DFT results

When rhombohedral Al6P5As in R3 is calculated with DFT (PBE), the D_calc is 2.547 g/cm^3, the average distance from each atom to its closest neighbor is 2.389 Å, the a is 6.775 Å, the unit cell dimension c is 19.27 Å and the average bond length from Al to its 4 closest atoms is 2.400 Å.
We ran DFT (PBEsol) on tetragonal AlHf4Ge in I422 and found that its D_calc is 11.74 g/cm^3, its average distance from each atom to its closest neighbor is 2.761 Å, its average bond length from Ge to its 10 closest atoms is 2.790 Å and its average bond length from Al to its 10 closest atoms is 2.790 Å.
When tetragonal In2AlY in P4/mmm is calculated with DFT (PBE), the D_calc is 6.169 g/cm^3, the average distance from each atom to its closest neighbor is 3.188 Å, the average bond length from Al to its 12 closest atoms is 3.204 Å and the average bond length from In to its 12 closest atoms is 3.204 Å.
When Hf2ZrS4TeSe in Cm is calculated with PBE+D3(BJ), the D_calc is 6.035 g/cm^3, the average distance from each atom to its closest neighbor is 2.586 Å, the a is 6.369 Å, the cell length b is 11.04 Å, the unit cell dimension c is 6.130 Å and the conventional-cell β is 92.22 deg.
We ran DFT (PBEsol) on InGaAl2S6 in R3 and found that its D_calc is 3.890 g/cm^3, its average distance from each atom to its closest neighbor is 2.401 Å, its a is 6.184 Å, its unit cell dimension c is 16.66 Å, its average bond length from Ga to its 6 closest atoms is 2.456 Å and its average bond length from In to its 6 closest atoms is 2.603 Å.
When orthorhombic ZrTiHf2O8 in Amm2 is calculated with DFT (PBEsol), the D_calc is 8.097 g/cm^3, the average distance from each atom to its closest neighbor is 2.009 Å, the a is 3.530 Å, the cell length b is 7.046 Å, the unit cell dimension c is 10.29 Å and the average bond length from Hf to its 8 closest atoms is 2.211 Å.
We ran DFT (PBEsol) on rhombohedral In3AlAsSb3 in R3m and found that its D_calc is 5.354 g/cm^3, its average distance from each atom to its closest neighbor is 2.637 Å, its a is 8.941 Å, its unit cell dimension c is 10.91 Å, its average bond length from In to its 4 closest atoms is 2.770 Å and its average bond length from Al to its 4 closest atoms is 2.637 Å.
We ran r2SCAN meta-GGA on orthorhombic Sn2SiGeO8 in Pmmm and found that its D_calc is 6.181 g/cm^3, its average distance from each atom to its closest neighbor is 1.901 Å, its a is 3.002 Å, its cell length b is 6.398 Å, its unit cell dimension c is 6.521 Å and its average bond length from Ge to its 6 closest atoms is 1.955 Å.
We ran DFT (PBE) on rhombohedral Fe3CrCo2O8 in R-3m (remark: not the ground state) and found that its D_calc is 5.613 g/cm^3, its average distance from each atom to its closest neighbor is 1.941 Å, its a is 5.752 Å, its unit cell dimension c is 14.41 Å, its average bond length from Fe to its 6 closest atoms is 1.955 Å and its average bond length from Cr to its 6 closest atoms is 1.985 Å.
We ran DFT (PBE) on trigonal MgBaNa2N2O8 in P-3 and found that its D_calc is 3.667 g/cm^3, its average distance from each atom to its closest neighbor is 1.673 Å, its a is 5.070 Å, its unit cell dimension c is 7.397 Å and its average bond length from N to its 4 closest atoms is 1.396 Å.
We ran DFT (PBE) on Al5In3O12 in P1 and found that its D_calc is 5.664 g/cm^3, its average distance from each atom to its closest neighbor is 1.935 Å, its a is 5.066 Å, its cell length b is 5.219 Å, its unit cell dimension c is 7.448 Å and its average bond length from In to its 6 closest atoms is 2.238 Å.
We ran DFT (PBEsol) on rhombohedral Zn3BeS3Te in R3m and found that its D_calc is 4.445 g/cm^3, its average distance from each atom to its closest neighbor is 2.315 Å and its average bond length from Te to its 4 closest atoms is 2.491 Å.